Ir adatom on Ag(110) by r2SCAN+rVV10 (remark: this method missed its lab check on metal adatoms; functionals disagree on its spin; one such structure, met by chance) -> adsorption energy of the atom from vacuum, after it has incorporated into or reconstructed the surface -5.124 eV
one Mn adatom on the Au(111) surface biaxially compressed by 3% by r2SCAN+rVV10 (remark: this method missed its lab check on metal adatoms; probably depends on the cell's size; one such structure, met by chance) -> adsorption energy of the atom from vacuum, after it has incorporated into or reconstructed the surface -3.003 eV
single Au adatom on uncoated InAs(110) by r2SCAN+rVV10 (remark: this method missed its lab check on metal adatoms; one such structure, met by chance) -> adsorption energy of the atom from vacuum, after it has incorporated into or reconstructed the surface -2.588 eV
single Mo adatom on the Al(111) surface whose outermost layer is one-quarter Ag by r2SCAN+rVV10 (remark: this method missed its lab check on metal adatoms; functionals disagree on its spin; the added element's arrangement is assumed; one such structure, met by chance) -> adsorption energy of the atom from vacuum, after it has incorporated into or reconstructed the surface -5.652 eV
lone Pt adatom at a square-microfaceted A step on Mg(0001) by r2SCAN+rVV10 (remark: this method missed its lab check on metal adatoms; one such structure, met by chance) -> adsorption energy of the atom from vacuum, after it has incorporated into or reconstructed the surface -7.615 eV
a single Bi adatom at a B step (with a triangular microfacet) of Zn(0001) by r2SCAN+rVV10 (remark: this method missed its lab check on metal adatoms; probably depends on the cell's size; one such structure, met by chance) -> adsorption energy of the atom from vacuum, after it has incorporated into or reconstructed the surface -2.798 eV
single Ti adatom on bare C54-TiSi2(001) by r2SCAN+rVV10 (remark: this method missed its lab check on metal adatoms; probably depends on the cell's size; the thin slab distorts; the surface is metastable, as it has a lower form; one such structure, met by chance) -> adsorption energy of the atom from vacuum, after it has incorporated into or reconstructed the surface -7.204 eV
a single Mn adatom on bare InP(110) by r2SCAN+rVV10 (remark: this method missed its lab check on metal adatoms; one such structure, met by chance) -> adsorption energy of the atom from vacuum, after it has incorporated into or reconstructed the surface -3.032 eV